Relaxed structures from a DFT study of these cases:
- a Ge dangling bond (backed by two Si and one Ge) with added Cl near the interface of SiO2 on relaxed Si0.5Ge0.5(001)
- a Ge dangling bond (backed by two Si and one Ge) near the interface of SiO2 on relaxed Si0.5Ge0.5(001)

They can include metastable forms and reference structures, such as a clean host or a free molecule. Learned potentials proposed many of the starting structures, and made any amorphous part.

A periodic cell (ClGe47H3O72Si89), relaxed in HSE06:
212
Lattice="11.1006 0 0 0 11.1006 0 0.0499 0.6202 30.3851" pbc="T T T"
O 10.432 5.557 0.153
O 10.945 0.359 0.352
O 5.372 9.183 0.425
Ge 6.645 1.156 0.531
Ge 1.687 7.321 0.503
O 3.541 10.957 0.465
Si 4.701 4.794 0.728
Si 0.958 1.47 0.793
Si 6.62 6.303 0.767
Si 9.928 10.268 0.829
Si 9.523 4.457 0.925
Si 5.853 8.306 1.725
Si 2.708 0.331 1.826
Ge 5.632 2.931 1.923
Si 2.855 5.744 1.899
Ge 0.11 8.566 1.946
Si 8.231 0.161 2.059
Ge 10.985 3.04 2.111
Si 8.197 5.65 2.345
Ge 4.234 7.192 3.241
Ge 4.124 1.598 3.296
Si 1.461 4.384 3.319
Si 6.98 9.743 3.312
Si 1.536 9.906 3.308
Ge 9.732 7.182 3.365
Ge 9.599 1.577 3.461
Si 6.934 4.165 3.559
Ge 5.53 11.184 4.644
Ge 0.038 0.13 4.699
Si 2.789 2.998 4.717
Ge 0.035 5.72 4.725
Ge 5.511 5.682 4.74
Si 2.86 8.543 4.704
Si 8.37 8.53 4.777
Si 8.327 2.922 4.93
Ge 1.434 1.567 6.098
Si 4.114 4.341 6.146
Ge 1.464 7.133 6.095
Ge 6.994 7.08 6.11
Si 4.161 9.888 6.121
Si 9.729 9.892 6.136
Ge 6.931 1.459 6.155
Si 9.733 4.354 6.158
Ge 0.038 2.975 7.512
Ge 5.548 2.956 7.505
Si 2.766 5.7 7.515
Si 8.346 5.69 7.521
Ge 0.041 8.528 7.513
Ge 5.584 8.527 7.49
Si 2.792 11.245 7.494
Si 8.348 11.212 7.527
Ge 4.136 1.552 8.906
Ge 9.71 1.552 8.887
Si 1.426 4.336 8.905
Si 6.987 4.314 8.891
Ge 4.152 7.113 8.874
Ge 9.7 7.111 8.9
Si 1.449 9.89 8.906
Si 6.986 9.871 8.902
Si 2.787 2.982 10.276
Si 8.36 2.963 10.269
Ge 5.557 5.688 10.259
Ge 11.099 5.671 10.286
Si 2.805 8.514 10.282
Si 8.323 8.519 10.276
Ge 5.585 11.248 10.287
Ge 0.033 11.252 10.292
Si 9.684 9.882 11.63
Ge 1.45 1.59 11.694
Ge 7.01 1.581 11.685
Si 4.136 4.341 11.65
Si 9.694 4.307 11.681
Ge 1.436 7.071 11.66
Ge 6.96 7.105 11.666
Si 4.173 9.877 11.656
Ge 5.584 3.046 13.031
Si 8.31 5.668 13.024
Ge 11.069 8.487 12.974
Si 2.847 11.257 13.024
Ge 0.031 3.004 13.107
Si 2.769 5.64 13.078
Ge 5.538 8.505 13.08
Si 8.378 11.245 13.052
Si 1.394 9.874 14.258
Ge 4.257 1.58 14.41
Ge 9.7 7.019 14.394
Si 7.034 9.849 14.4
Ge 9.724 1.569 14.475
Si 6.91 4.448 14.481
Ge 4.069 7.085 14.464
Si 1.455 4.308 14.566
Si 2.619 8.519 15.718
Si 8.273 3.013 15.751
Si 8.386 8.477 15.765
Ge 0.113 11.211 15.767
Ge 5.709 11.239 15.786
Si 2.836 2.856 15.889
Ge 0.062 5.772 15.934
Ge 5.511 5.839 15.961
Ge 3.754 10.25 16.848
Si 2.037 0.85 16.98
Si 10.193 9.422 16.952
Si 7.116 1.553 17.139
Si 0.831 7.769 17.096
Si 4.213 4.258 17.247
Ge 9.671 4.288 17.24
Si 6.928 7.359 17.262
Cl 10.912 2.695 18.049
O 8.296 0.887 18.08
O 7.604 6.28 18.266
O 6.343 8.508 18.291
H 3.959 9.846 18.301
Si 5.505 2.643 18.396
O 3.269 5.068 18.362
O 9.786 9.857 18.491
O 1.9 0.738 18.645
O 1.054 7.64 18.739
O 4.384 1.528 18.825
Si 8.76 5.521 19.085
Si 8.887 10.994 19.206
O 0.882 5.178 19.532
Si 2.957 1.532 19.578
Si 2.371 4.58 19.624
O 9.841 6.61 19.608
O 2.343 3 19.693
O 6.202 3.134 19.773
Si 0.341 6.673 19.824
Si 6.518 9.101 19.79
O 7.585 10.301 19.876
O 9.811 0.651 20.316
O 5.081 9.635 20.338
O 8.094 4.807 20.379
O 7.012 7.953 20.84
Si 6.664 4.212 20.86
O 5.527 5.354 20.932
O 2.944 5.052 21.047
O 3.22 0.989 21.059
O 3.905 7.433 21.115
O 0.666 7.123 21.335
Si 4.172 5.914 21.587
Si 4.31 8.922 21.58
Si 10.421 11.407 21.781
O 9.986 9.879 22.027
O 0.926 11.459 22.006
O 3.005 9.725 22.06
Si 2.513 11.263 22.238
O 6.824 3.45 22.261
Si 6.822 7.966 22.452
O 5.423 8.744 22.766
O 9.75 1.264 22.883
Si 0.519 6.875 22.92
O 6.82 6.464 23.025
O 4.17 5.798 23.198
O 8.011 8.701 23.199
O 10.992 5.432 23.273
Si 9.544 9.093 23.349
O 10.585 7.909 23.568
O 3.037 0.652 23.687
O 1.933 7.047 23.663
Si 6.503 3.043 23.786
O 5.116 2.242 23.911
Si 9.232 1.958 24.238
O 9.767 3.452 24.237
O 7.625 2.001 24.282
Si 3.183 6.326 24.368
Si 10.072 4.982 24.523
Si 7.118 5.914 24.522
Si 4.006 1.413 24.737
O 6.504 4.418 24.657
O 8.716 5.84 24.675
O 9.558 9.982 24.66
O 2.74 5.063 25.251
O 3.926 7.4 25.309
O 3.106 2.488 25.523
O 9.751 1.236 25.588
O 6.5 6.968 25.591
O 4.675 11.526 25.846
O 10.864 5.133 25.914
Si 10.116 10.798 25.89
O 0.621 10.62 26.022
Si 3.151 3.9 26.279
Si 5.173 7.574 26.323
O 5.239 9.132 26.764
O 4.584 4.182 26.962
Si 4.481 10.525 27.118
O 9.444 10.221 27.244
O 2.888 10.293 27.303
Si 1.414 10.901 27.408
O 2.128 3.856 27.498
Si 10.596 5.041 27.494
O 1.34 1.379 27.672
O 4.962 6.692 27.662
O 9.096 5.549 27.842
O 10.784 3.513 28.038
Si 5.147 5.149 28.121
O 0.562 6.031 28.215
Si 1.152 2.852 28.27
O 6.691 4.706 28.283
O 4.996 11.129 28.549
Si 10.145 9.686 28.597
O 0.603 10.162 28.597
O 10.205 8.092 28.758
Si 7.966 5.391 28.983
Si 0.159 7.038 29.417
O 4.401 4.996 29.548
H 7.421 2.291 29.68
O 7.437 6.785 29.663
O 1.551 2.821 29.826
O 9.323 10.307 29.833
O 8.579 4.438 30.158
Si 5.048 11.253 30.187
H 2.77 8.938 30.366
